First-principles data

- amorphous N37Zr63: r²SCAN (remark: a learned potential made the glass; some cells are partly ordered) harmonic heat capacity (100 K) 0.170 J/(g K), harmonic heat capacity (150 K) 0.240 J/(g K), harmonic heat capacity (200 K) 0.286 J/(g K), harmonic heat capacity (250 K) 0.316 J/(g K), harmonic heat capacity (300 K) 0.336 J/(g K), harmonic heat capacity (400 K) 0.360 J/(g K)
- amorphous Si0.63La0.37OxNy (N/(N+O) = 0.22): r2SCAN+rVV10 (remark: a learned potential made the glass) harmonic heat capacity (100 K) 0.191 J/(g K), harmonic heat capacity (150 K) 0.282 J/(g K), harmonic heat capacity (200 K) 0.355 J/(g K), harmonic heat capacity (250 K) 0.414 J/(g K), harmonic heat capacity (300 K) 0.462 J/(g K), harmonic heat capacity (400 K) 0.532 J/(g K)
- amorphous B12Co12Fe76: r²SCAN (remark: a learned potential made the glass) harmonic heat capacity (100 K) 0.237 J/(g K), harmonic heat capacity (150 K) 0.331 J/(g K), harmonic heat capacity (200 K) 0.384 J/(g K), harmonic heat capacity (250 K) 0.415 J/(g K), harmonic heat capacity (300 K) 0.435 J/(g K), harmonic heat capacity (400 K) 0.457 J/(g K)
- amorphous Zn58In23Sn19 oxide: r2SCAN+rVV10 (remark: a learned potential made the glass) harmonic heat capacity (100 K) 0.195 J/(g K), harmonic heat capacity (150 K) 0.280 J/(g K), harmonic heat capacity (200 K) 0.344 J/(g K), harmonic heat capacity (250 K) 0.390 J/(g K), harmonic heat capacity (300 K) 0.423 J/(g K), harmonic heat capacity (400 K) 0.464 J/(g K)
- amorphous ZrOxNy (N/(N+O) = 0.45): r2SCAN+rVV10 (remark: a learned potential made the glass) harmonic heat capacity (100 K) 0.167 J/(g K), harmonic heat capacity (150 K) 0.262 J/(g K), harmonic heat capacity (200 K) 0.336 J/(g K), harmonic heat capacity (250 K) 0.390 J/(g K), harmonic heat capacity (300 K) 0.430 J/(g K), harmonic heat capacity (400 K) 0.479 J/(g K)
- amorphous Ga0.4Sn0.36Zn0.24O1.56: r2SCAN+rVV10 (remark: a learned potential made the glass) harmonic heat capacity (500 K) 0.512 J/(g K), harmonic heat capacity (600 K) 0.529 J/(g K)
- amorphous Al0.67B0.33OxNy (N/(N+O) = 0.38): r2SCAN+rVV10 (remark: a learned potential made the glass) harmonic heat capacity (100 K) 0.218 J/(g K), harmonic heat capacity (150 K) 0.391 J/(g K), harmonic heat capacity (200 K) 0.551 J/(g K), harmonic heat capacity (250 K) 0.688 J/(g K), harmonic heat capacity (300 K) 0.802 J/(g K), harmonic heat capacity (400 K) 0.968 J/(g K)
- amorphous Ge19S9Se72: r2SCAN+rVV10 (remark: a learned potential made the glass) harmonic heat capacity (100 K) 0.225 J/(g K), harmonic heat capacity (150 K) 0.272 J/(g K), harmonic heat capacity (200 K) 0.296 J/(g K), harmonic heat capacity (250 K) 0.310 J/(g K), harmonic heat capacity (300 K) 0.318 J/(g K), harmonic heat capacity (400 K) 0.327 J/(g K)
- amorphous W59Cu41: r²SCAN (remark: a learned potential made the glass) harmonic heat capacity (100 K) 0.125 J/(g K), harmonic heat capacity (150 K) 0.153 J/(g K), harmonic heat capacity (200 K) 0.166 J/(g K), harmonic heat capacity (250 K) 0.172 J/(g K), harmonic heat capacity (300 K) 0.176 J/(g K), harmonic heat capacity (400 K) 0.180 J/(g K)
- amorphous Ge16In12Se72: r2SCAN+rVV10 (remark: a learned potential made the glass) harmonic heat capacity (100 K) 0.212 J/(g K), harmonic heat capacity (150 K) 0.252 J/(g K), harmonic heat capacity (200 K) 0.271 J/(g K), harmonic heat capacity (250 K) 0.282 J/(g K), harmonic heat capacity (300 K) 0.288 J/(g K), harmonic heat capacity (400 K) 0.294 J/(g K)
- amorphous Zn58Sn26In16 oxide: r2SCAN+rVV10 (remark: a learned potential made the glass) harmonic heat capacity (100 K) 0.195 J/(g K), harmonic heat capacity (150 K) 0.280 J/(g K), harmonic heat capacity (200 K) 0.345 J/(g K), harmonic heat capacity (250 K) 0.391 J/(g K), harmonic heat capacity (300 K) 0.425 J/(g K), harmonic heat capacity (400 K) 0.466 J/(g K)
- amorphous La59Ti41 oxide: r2SCAN+rVV10 (remark: a learned potential made the glass) harmonic heat capacity (500 K) 0.476 J/(g K), harmonic heat capacity (600 K) 0.489 J/(g K)